First-principles data

| Compound | Symmetry | Case | Method | Remark | Result |
|---|---|---|---|---|---|
| Au1 La8 Pb2 Pt5 | Fmm2 | - | HSE06 hybrid DFT | - | density of states within about 0.4 eV of the Fermi level 0.586 states/eV per atom |
| Nb1 O8 Ti3 | C2/m | neutral missing titanium atom (site 2 of 2), supercell of 36 atoms | HSE06 hybrid DFT | - | density of states within about 0.4 eV of the Fermi level 0.187 states/eV per atom |
| F6 Mo1 Sr1 | R-3 | substitutional antimony on the molybdenum site, sublattice concentration 1/4 | HSE06 hybrid DFT | - | density of states within about 0.4 eV of the Fermi level 0.001 states/eV per atom; net spin moment of the cell 7 μB; largest spin moment on one atom 1.286 μB |
| WIr2Al | P4/mmm | - | DFT-LDA | - | density of states within about 0.4 eV of the Fermi level 0.296 states/eV per atom |
| Ag3 Pd2 Sn1 | C2 | - | HISS+SOC | - | density of states within about 0.4 eV of the Fermi level 0.260 states/eV per atom; energy of mixing from Pd5Sn and Ag5Sn in the R32 structure -46.32 meV/atom |
| Zr2VSi2 | P4/mbm | neutral Zr vacancy, 30-atom cell | r2SCAN-L | - | density of states within about 0.4 eV of the Fermi level 0.752 states/eV per atom |
| Sc4PdIn3 | P4/mmm | W substituting for Sc (12-fold site), 12.5% W | HISS | - | density of states within about 0.4 eV of the Fermi level 0.489 states/eV per atom |
| AlB2-type VB2 | - | - | LDA (VWN) | - | density of states within about 0.4 eV of the Fermi level 0.401 states/eV per atom |
| ScMo2In4 | I4/mmm | - | DFT-LDA | - | density of states within about 0.4 eV of the Fermi level 0.580 states/eV per atom |
| S9 Se1 Ta2 W3 | R3m | neutral missing sulfur atom (site 5 of 9), supercell of 45 atoms | r2SCAN+rVV10 | - | density of states within about 0.4 eV of the Fermi level 0.231 states/eV per atom |
| Ca1 Mg5 Y4 | P4/mmm | neutral yttrium-on-magnesium antisite defect (site 2 of 3), supercell of 40 atoms | r2SCAN+D3(BJ) | - | density of states within about 0.4 eV of the Fermi level 0.971 states/eV per atom |
| α-MoB2 | - | substitutional antimony on the molybdenum site, sublattice concentration 1/18 | HISS | - | density of states within about 0.4 eV of the Fermi level 0.367 states/eV per atom |
| Al5 Cu1 Mn4 | P4/mmm | - | r2SCAN meta-GGA | - | density of states within about 0.4 eV of the Fermi level 0.445 states/eV per atom; spin polarisation near the Fermi level -27.41 %; largest spin moment on one atom 2.943 μB |
| NbMo2Si6 | C222 | neutral Si vacancy (next to 4 Mo, 1 Nb and 5 Si), 36-atom cell | HSE06 hybrid DFT | - | density of states within about 0.4 eV of the Fermi level 0.277 states/eV per atom |
| Fe1 Ga2 Mg1 Ru4 | P4/mmm | substitutional germanium on the gallium site (14-fold site), sublattice concentration 1/8 | r2SCAN meta-GGA | not the ground state | density of states within about 0.4 eV of the Fermi level 0.762 states/eV per atom; spin polarisation near the Fermi level 22.71 %; net spin moment of the cell 8.882 μB; largest spin moment on one atom 2.789 μB |
| Al4 Co2 Cu1 Ru1 | R-3m | neutral missing copper atom, supercell of 32 atoms | r2SCAN meta-GGA | - | density of states within about 0.4 eV of the Fermi level 0.510 states/eV per atom |
| K3Mn2O8 | R-3m | - | r2SCAN meta-GGA | - | density of states within about 0.4 eV of the Fermi level 0.373 states/eV per atom; spin polarisation near the Fermi level 96.02 %; largest spin moment on one atom 0.455 μB |
| Ca1 Mg6 Y2 | P-31m | neutral magnesium self-interstitial, supercell of 54 atoms | DFT (PBEsol) | - | density of states within about 0.4 eV of the Fermi level 0.812 states/eV per atom |
| MgY3Sc3Se8 | R-3m | neutral Sc-on-Se antisite (5-fold site), 30-atom cell | DFT-LDA | - | density of states within about 0.4 eV of the Fermi level 0.490 states/eV per atom |
| Ni2 Np1 Si2 | I4/mmm | substitutional lead on the silicon site, sublattice concentration 1/16 | DFT-LDA | - | density of states within about 0.4 eV of the Fermi level 1.754 states/eV per atom; spin polarisation near the Fermi level -0.19 %; net spin moment of the cell 0.529 μB; largest spin moment on one atom 3.269 μB |
| Cr4Fe5 | I4/mmm | - | DFT (PBEsol) | - | density of states within about 0.4 eV of the Fermi level 1.013 states/eV per atom; spin polarisation near the Fermi level 11.42 %; largest spin moment on one atom 2.059 μB |
| ordered W0.875Mo0.125 | R-3m | - | AM05 | - | density of states within about 0.4 eV of the Fermi level 0.554 states/eV per atom |
| Al1 Au1 Cu1 Mn1 | F-43m | neutral gold-on-manganese antisite defect, supercell of 32 atoms | r2SCAN meta-GGA | - | density of states within about 0.4 eV of the Fermi level 0.298 states/eV per atom; spin polarisation near the Fermi level -11.86 %; net spin moment of the cell 28.02 μB; largest spin moment on one atom 3.975 μB |
| Mo8 P5 | Pm | neutral missing molybdenum atom (site 3 of 8), supercell of 26 atoms | DFT-LDA | - | density of states within about 0.4 eV of the Fermi level 0.625 states/eV per atom |